DFT results

r²SCAN run on B2 HfPt (space group Pm-3m, No. 221) finished: optical dielectric constant (real part, 633 nm) = -11, imaginary permittivity ε″ at 633 nm = 9.1
r²SCAN run on tetragonal Y3Ru2Ge (space group P4/mmm, No. 123) finished: optical dielectric constant (real part, 633 nm) = -4.3, imaginary permittivity ε″ at 633 nm = 17